Calculated properties

According to r²SCAN, a neutral V_Te center (6-fold site) in CsGdZnTe3 in Cmcm (36-atom supercell) has a cell spin magnetic moment of 42 μ_B and a maximum local spin moment of 7.052 μ_B. At the r2SCAN+D3(BJ) level, a Ta_Zr center in Hf2ZrS2Se4 in P-3m1 (sublattice concentration 1/4) (remark: doubtful: the moment doesn't fit the electron count, so bands are partly filled on this k-mesh) shows a cell spin magnetic moment of 0.778 μ_B and a maximum local spin moment of 0.299 μ_B. At the r²SCAN level, a neutral V_Sn center (site 1 of 4) in ZrMn6GaSn5 in P-6m2 (39-atom supercell) (remark: doubtful) shows a cell spin magnetic moment of 61.98 μ_B. At the LDA level, a Pb_Ga center (site 1 of 2) in ordered Ga0.6Al0.4N in Imm2 (sublattice concentration 1/15) shows a cell spin magnetic moment of 0.926 μ_B and a maximum local spin moment of 0.189 μ_B. According to r2SCAN+D3(BJ), S substituting for N (site 2 of 2) in orthorhombic BeSiN2 in Pna21 (1 in 32) has a cell spin magnetic moment of 1 μ_B and a maximum local spin moment of 0.080 μ_B. According to HSE06+D3(BJ), a Te_Se center (site 2 of 2) in W3ReS4Se4 in Pmm2 (sublattice concentration 1/8) has a cell spin magnetic moment of 1.536 μ_B and a maximum local spin moment of 0.686 μ_B. According to HISS, a P_O center in LuSb2O4Cl in P4/mmm (sublattice concentration 1/16) has a cell spin magnetic moment of 1 μ_B and a maximum local spin moment of 0.506 μ_B. According to vdW-DF2, a Bi_S center in Na2HSI in P-1 (sublattice concentration 1/6) (remark: doubtful) has a cell spin magnetic moment of 0.112 μ_B and a maximum local spin moment of 0.043 μ_B. At the rev-vdW-DF2 level, a Sr_Ti center in α2-Ti3Al (sublattice concentration 1/18) (remark: doubtful) shows a cell spin magnetic moment of 0.214 μ_B and a maximum local spin moment of 0.030 μ_B. According to r²SCAN, Ti substituting for V in V2MoCo in Fm-3m (1 in 16) (remark: doubtful) has a cell spin magnetic moment of 7.039 μ_B. According to r2SCAN+rVV10, a Ni_Fe center (site 2 of 2) in RbKFe2Se4 in C2 (sublattice concentration 1/8) has a cell spin magnetic moment of 2 μ_B and a maximum local spin moment of 3.388 μ_B. According to PBEsol, a S_P center (site 2 of 2) in CsP2H3O6 in P-1 (sublattice concentration 1/4) has a cell spin magnetic moment of 1 μ_B and a maximum local spin moment of 0.097 μ_B. At the r²SCAN level, a neutral V_Al center (site 1 of 2) in Y2In3Al3N8 in P-4 (32-atom supercell) shows a cell spin magnetic moment of 3 μ_B and a maximum local spin moment of 0.621 μ_B. At the WC level, an Ag_Si center in Ba3SiO5 in I4/mcm (sublattice concentration 1/4) shows a cell spin magnetic moment of 1 μ_B and a maximum local spin moment of 0.209 μ_B. According to PBEsol, a Mn_Ti center in ramsdellite TiO2 (sublattice concentration 1/16) has a cell spin magnetic moment of 3 μ_B and a maximum local spin moment of 2.482 μ_B. At the WC level, a Ni_Cr center (site 2 of 2) in MnCr2SnO6 in R3 (sublattice concentration 1/8) shows a cell spin magnetic moment of 4 μ_B and a maximum local spin moment of 4.307 μ_B. At the AK13 level, a Cd_Ag center in AgSe2O5 in P-1 (sublattice concentration 1/4) (remark: doubtful) shows a cell spin magnetic moment of 0.004 μ_B and a maximum local spin moment of 0.001 μ_B. At the r2SCAN+rVV10 level, Pd substituting for Ni in ilmenite NiTiO3 in R-3 (1 in 8) (remark: not the ground state) shows a cell spin magnetic moment of 16 μ_B and a maximum local spin moment of 1.658 μ_B. At the r²SCAN level, a Hf_Mg center in chalcopyrite MgSiAs2 in I-42d (sublattice concentration 1/10) shows a cell spin magnetic moment of 2 μ_B and a maximum local spin moment of 0.694 μ_B. According to r2SCAN+D3(BJ)-ATM, a S_N center (next to 4 Sc) in ordered Sc0.5Al0.5N in R3m (sublattice concentration 1/16) has a cell spin magnetic moment of 1 μ_B and a maximum local spin moment of 0.106 μ_B. At the PBEsol+SOC level, an Er_Ca center in K2NiF4-type Ca2SiO4 (sublattice concentration 1/10) (remark: doubtful) shows a cell spin magnetic moment of 1.881 μ_B, a maximum local spin moment of 2.035 μ_B and a magnitude of the largest atomic orbital magnetic moment of 2.943 μ_B. According to HSE06, a Fe_Nb center in A15 Nb3In (sublattice concentration 1/24) (remark: doubtful) has a cell spin magnetic moment of 3.478 μ_B. At the HLE16 level, a Se_Br center in KIBr2 in R-3m (sublattice concentration 1/14) shows a cell spin magnetic moment of 1.003 μ_B and a maximum local spin moment of 0.461 μ_B. At the r²SCAN level, a neutral V_Ga center (site 2 of 2) in ScInGaN3 in P3m1 (36-atom supercell) shows a cell spin magnetic moment of 3 μ_B and a maximum local spin moment of 0.725 μ_B.